DFT results

TPSSh run on Ga2Al2BiSb3 (No. 5) (remark: doubtful: it includes the strain energy of another functional's geometry) finished: ΔH_mix relative to GaAlBi2 (I-42d) and GaAlSb2 (I-42d) = 4.476 meV per atom
PBEsol run on Ba2TeSe2S (P1) finished: ΔEf = -1.36 eV/atom
vdW-DF-C09 run on SrPb2Bi (No. 123) finished: average volume per atom = 30.9 A^3/atom
HSE06 run on Zr3TiO (No. 221) finished: calculated energy gap = 0.00 eV
HSE06+D3(BJ) run on Zr2TiSe4Te2 (No. 12) finished: average volume per atom = 24.2 A^3/atom
MGGAC run on HgZn2SSe2 (No. 8) finished: hole eff. mass (directional harmonic avg.) = 0.376 mₑ
r²SCAN run on Ca2SSe (P-4m2) finished: calculated density = 2.388 g/cm³, avg. NN distance rNN = 2.762 Å, a-axis lattice constant = 4.553 Å, lattice parameter c = 6.414 Å, average nearest-neighbor distance at the 4-coordinate Ca site = 2.785 Å
HISS+SOC run on Na3H2At (I4/mmm), +1% biaxial strain in the (001) plane finished: calculated energy gap = 4.00 eV